Calculated properties

formula, symmetry, functional, crystallographic density D_x [g/cc], energy above the convex hull of competing phases [meV/atom], cohesive energy [eV atom⁻¹]
monoclinic InTa3O9, P21/m, r²SCAN, 8.49, 55, 6.81